DFT results

GGA-PBEsol run on tiemannite (HgSe), (110) surface plane, 4.3 Å film finished: valence band maximum below the vacuum level = 5.33 eV; vs measured: HgSe (F-43m): ionisation energy = 5.8 eV (photoelectric threshold)
HSE run on NiNbO4 in P2/c, (001) surface, 7.5 Å film (remark: doubtful: this k-mesh is coarse for a metal) finished: valence band maximum below the vacuum level = 8.26 eV
optB86b-vdW run on MoSeTe in R3m, sheet, 1 layer (remark: doubtful) finished: valence band maximum below the vacuum level = 5.71 eV
r²SCAN run on cubic CdSe(110) surface in Fm-3m, no. 225, 4.0 Å film finished: valence band maximum below the vacuum level = 5.42 eV; vs measured: CdSe (phase not stated): ionisation energy = 6.62 eV (single crystal, (110) face, 1x1 surface)
PBE0@PBE run on In2O3, slab cut parallel to the (0001) plane, about 10 Å thick finished: valence band maximum below the vacuum level = 7.98 eV
HSE06@PBE run on hexagonal PbI2 in P63mc, no. 186, 2D form, 1 layer finished: valence band maximum below the vacuum level = 6.79 eV
GGA-PBEsol run on baddeleyite-type TiO2 in P21/c, (010) surface, 9.7 Å film finished: valence band maximum below the vacuum level = 4.17 eV; vs measured: TiO2 (anatase, I41/amd): ionisation energy = 7.3 eV (valence band maximum relative to vacuum)
GGA-PBEsol run on Tl5InI6, sheet (remark: doubtful) finished: valence band maximum below the vacuum level = 5.01 eV